Within r²SCAN, a freestanding 1.17-nm-thick (010)-oriented thin film of Ni1 Si1 in Pnma, No. 62 (7 atomic layers thick, top surface covered by an ordered fluorine overlayer at 3.5 atoms nm⁻², T = 300 K, current ∥ [001]) (remark: not checked against measurements) is found to have a ballistic conductance per width G/W at -0.2 eV relative to the Fermi level of 5.64 G₀/nm, a ballistic conductance per width G/W at -0.1 eV relative to the Fermi level of 6.14 G₀/nm, a ballistic conductance per width G/W at +0.1 eV relative to the Fermi level of 6.36 G₀/nm and a ballistic conductance per width G/W at +0.2 eV relative to the Fermi level of 5.38 G₀/nm.
A freestanding 0.77-nm-thick (100)-oriented thin film of Ir in Fm-3m, No. 225 (4 atomic layers thick, top surface covered by an ordered nitrogen overlayer at 6.7 atoms nm⁻², T = 300 K, current ∥ [001]) was studied in RPBE on rescaled r²SCAN geometries (remark: not checked against measurements), where its ballistic conductance per width G/W at -0.2 eV relative to the Fermi level equals 14.4 G₀/nm, its ballistic conductance per width G/W at -0.1 eV relative to the Fermi level equals 14.6 G₀/nm, its ballistic conductance per width G/W at +0.1 eV relative to the Fermi level equals 13.6 G₀/nm and its ballistic conductance per width G/W at +0.2 eV relative to the Fermi level equals 15.1 G₀/nm.
A freestanding 0.63-nm-thick (100)-oriented thin film of W in Im-3m, No. 229 (4-layer slab at 300 K, current in the [011] direction) was studied in r²SCAN (remark: not checked against measurements; magnetic here, unlike the bulk, perhaps spuriously; functionals differ widely on its moments), where its ballistic conductance per width G/W at -0.2 eV relative to the Fermi level equals 7.80 G₀/nm, its ballistic conductance per width G/W at -0.1 eV relative to the Fermi level equals 7.52 G₀/nm, its ballistic conductance per width G/W at +0.1 eV relative to the Fermi level equals 7.53 G₀/nm and its ballistic conductance per width G/W at +0.2 eV relative to the Fermi level equals 8.20 G₀/nm.
Within PBEsol on rescaled r²SCAN geometries, a freestanding 1.17-nm-thick (001)-oriented thin film of Mo1 Si2 in I4/mmm, No. 139 (9 atomic layers thick, terminated on each side by Si 1.29 Å above the next Mo plane before relaxation, ordered top-side H adsorption at 9.7×10¹⁴ atoms/cm², [110] transport at 300 K) (remark: not checked against measurements) is found to have a ballistic conductance per width G/W at -0.2 eV relative to the Fermi level of 5.29 G₀/nm, a ballistic conductance per width G/W at -0.1 eV relative to the Fermi level of 5.26 G₀/nm, a ballistic conductance per width G/W at +0.1 eV relative to the Fermi level of 5.91 G₀/nm and a ballistic conductance per width G/W at +0.2 eV relative to the Fermi level of 5.67 G₀/nm.
Within RPBE on rescaled r²SCAN geometries, a free-standing 4.97 nm thick (111) film of NiSi2 in Fm-3m (48 atomic layers, both faces Si-terminated and cut 0.78 Å above the next Ni layer, 300 K, current along [1-21]) (remark: not checked against measurements) is found to have a Sharvin conductance per unit width of 33.0 G₀/nm, a Sharvin conductance per unit cross section GSh/A of 0.505 ×10¹⁵ S/m², a ballistic G/A as a fraction of the bulk value of 0.814 and a ratio of electrical conductivity to that of the bulk for a common constant relaxation time of 0.661.
Within RPBE on rescaled r²SCAN geometries, a freestanding 0.78-nm-thick (111)-oriented thin film of Al1 Ir1 in Pm-3m, No. 221 (conduction along [10-1] at 300 K, 9 layers of atoms, each face ending in aluminum) (remark: not checked against measurements) is found to have a Sharvin conductance per unit width of 5.87 G₀/nm, a Sharvin conductance per unit cross section GSh/A of 0.578 ×10¹⁵ S/m², a ballistic G/A as a fraction of the bulk value of 1.80 and a ratio of electrical conductivity to that of the bulk for a common constant relaxation time of 1.52.
Within r²SCAN, a freestanding 1.7-nm-thick (100)-oriented thin film of Al2 Cu1 in I4/mcm, No. 140 (17 atomic layers, symmetric Al termination, as-cut d12 = 1.09 Å to the subsurface Al layer, T = 300 K, I ∥ [001]) (remark: not checked against measurements) is found to have a ballistic conductance per width G/W at -0.2 eV relative to the Fermi level of 17.5 G₀/nm, a ballistic conductance per width G/W at -0.1 eV relative to the Fermi level of 18.3 G₀/nm, a ballistic conductance per width G/W at +0.1 eV relative to the Fermi level of 20.1 G₀/nm and a ballistic conductance per width G/W at +0.2 eV relative to the Fermi level of 19.9 G₀/nm.
Within RPBE on rescaled r²SCAN geometries, a free-standing 0.66 nm thick (0001) film of NbSi2 in P6222 (3 atomic layers, 300 K, current along [10-10]) (remark: not checked against measurements) is found to have a ballistic conductance per width G/W at -0.2 eV relative to the Fermi level of 5.52 G₀/nm, a ballistic conductance per width G/W at -0.1 eV relative to the Fermi level of 4.38 G₀/nm, a ballistic conductance per width G/W at +0.1 eV relative to the Fermi level of 4.70 G₀/nm and a ballistic conductance per width G/W at +0.2 eV relative to the Fermi level of 4.78 G₀/nm.